DFT-LDA predicts that CsZnBAsPO8 (P1) has a conduction-band effective mass of 0.61 m0.

PBE+D3(BJ) predicts that Ti2N2ClBr (Pmm2) (remark: doubtful) has a conduction-band effective mass of 0.32 m0.